Within DFT-r2SCAN, the point defect Ga_Si (site 2 of 3) in VSiC2 (space group P3m1) (on 1 of 12 sublattice sites) is found to have a substitution energy E_sub of 1.16 eV.